Computed values

perovskite gadolinium scandate by BEEF-vdW -> magnetic moment 0.00 μB/atom
RhZr24O47 [P1] by DFT-PBEsol -> magnetic moment 0.01 μB/atom
SrMnSiO5 [C2/c] by DFT-r2SCAN -> magnetic moment 0.00 μB/atom
zircon-type lutetium arsenate by DFT-HSE06 -> magnetic moment 0.00 μB/atom
ScFeCo [Imma] by DFT-r2SCAN -> magnetic moment 1.03 μB/atom
D022-TiGa3 [I4/mmm] by DFT-r2SCAN -> magnetic moment 0.00 μB/atom
Si36B2C33O [P31m] by DFT-r2SCAN -> magnetic moment 0.00 μB/atom
Zr4Ge4Si [Pmmn] by DFT-r2SCAN -> magnetic moment 0.00 μB/atom
Ti2ReNi2Ga [P-3m1] by DFT-PBEsol -> magnetic moment 0.00 μB/atom
MgAu2GeS4 [I-42m] by DFT-r2SCAN -> magnetic moment 0.00 μB/atom
Cd3BeTe4 [Pmn21] by r2SCAN+rVV10 -> magnetic moment 0.00 μB/atom
GaAsO4 (gallium arsenate) [P2/c] by r2SCAN+rVV10 -> magnetic moment 0.00 μB/atom
Sc4SeS4 [I4/m] by DFT-r2SCAN -> magnetic moment 0.00 μB/atom
RbZnH2 [P4/mbm] by r2SCAN+rVV10 -> magnetic moment 0.00 μB/atom
LiWP [Pmmn] by DFT-r2SCAN -> magnetic moment 0.00 μB/atom
Rh2PdGa4 [P4/mmm] by BEEF-vdW -> magnetic moment 0.00 μB/atom
LiNiSn [P-62m] by DFT-r2SCAN -> magnetic moment 0.06 μB/atom
Hf3Ti9Sn3C8As3 [Pm] by DFT-r2SCAN -> magnetic moment 0.00 μB/atom
Zn5I2O12 (zinc orthoperiodate) [R3] by DFT-r2SCAN -> magnetic moment 0.00 μB/atom
HfMo7N12 [Cm] by DFT-PBEsol -> magnetic moment 0.00 μB/atom
t-sodium thiophosphate by DFT-HSE06 -> magnetic moment 0.00 μB/atom
Sr2Ge5N8 [Pmn21] by DFT-PBEsol -> magnetic moment 0.00 μB/atom
WZ indium phosphide by r2SCAN+rVV10 -> magnetic moment 0.00 μB/atom
LiNiSi [P4/nmm] by DFT-r2SCAN -> magnetic moment 0.00 μB/atom
ZrCoZn2 [I4/mmm] by DFT-r2SCAN -> magnetic moment 0.00 μB/atom
MgCdTeSe [R3m] by r2SCAN+rVV10 -> magnetic moment 0.00 μB/atom
Rh3Sn2Bi [P6/mmm] by DFT-r2SCAN -> magnetic moment 0.00 μB/atom
Lu2Ni17 [P63/mmc] by DFT-r2SCAN -> magnetic moment 0.47 μB/atom [experimental value: saturation moment per atom = 0.263 μB (possible nickel contamination, not corrected)]
L11 NiCu [R-3m] by DFT-r2SCAN (remark: the magnetic order is undecided) -> magnetic moment 0.00 μB/atom
Hf2Zr2TiC3N2 [C2/m] by DFT-r2SCAN -> magnetic moment 0.00 μB/atom
Ba4La(BO3)3Te [C2221] by r2SCAN+rVV10 -> magnetic moment 0.00 μB/atom
BaSi5PN9 [Cm] by DFT-r2SCAN -> magnetic moment 0.00 μB/atom